First-principles data

PBE+D3(BJ) gives HfMoS<sub>4</sub> (hafnium molybdenum sulfide) in P-6m2, No. 187 ((0001) biaxial strain, ε = -1.5%) a volume of 18.7 Å³ per atom.
PET-OMat-S (machine-learned potential) predicts that Ba2MnVO6 in Pmm2 has a volume of 13.5 Å³ per atom.
vdW-DF predicts that Nb<sub>2</sub>S<sub>2</sub>SeTe in P3m1, No. 156 has a volume of 24.6 Å³ per atom.
PBEsol+D3(BJ) gives Ge<sub>2</sub>SiC in P-4m2, No. 115 ((100) biaxial strain, ε = -2%) a density of states within about 0.2 eV of the Fermi level of 0.065 states/eV per atom.
GFN1-xTB (tight binding) gives SnGe7 in Pmm2 a lowest optical phonon at the zone centre (negative if imaginary) of 45.96 cm⁻¹.
GGA-PBEsol gives Al<sub>2</sub>AsSb in Cm, No. 8 (+1.6% biaxial (100) strain at constant perpendicular cell length) a calculated band gap of 0.46 eV.
GGA-PBE predicts that Ga<sub>5</sub>AsSb<sub>4</sub> in I-4m2, No. 119 ((110) biaxial strain, ε = +2%) has a strain normal to the (110) plane of -1.708 %.
MACE-MPA-0 (machine-learned potential) predicts that ZnSiO<sub>3</sub> in Ibam, No. 72 ((100) biaxial strain, ε = +2%) has an energy relative to the unstrained cell of 5.495 meV/atom and a mean in-plane stress, positive in tension of 3.067 GPa.
GGA-PBEsol predicts that HfZrO4 in Pmmn has a formation energy of -3.59 eV per atom.
revPBE predicts that ZrWVC3 in P3m1 has a density of states within about 0.2 eV of the Fermi level of 0.469 states/eV per atom.
GGA-PBEsol predicts that Pb<sub>4</sub>Sn<sub>3</sub>Se<sub>7</sub> (lead tin selenide) in R3m, No. 160 (remark: doubtful: it includes the strain energy of another functional's geometry) has an energy relative to the R-3m order with 43% unlike pairs of -0.669 meV/atom.
GGA-PBE predicts that LuBiAl2O6 in P4/mmm (at 5 GPa) (remark: without LO-TO splitting) has a highest zone-center phonon of 804 cm⁻¹.